crystal; symmetry; system; method; calculated VBM–CBM gap [eV]
O'3-NaNiO₂; No. 12; -1.2% (001) biaxial strain; DFT-PBEsol; 0.00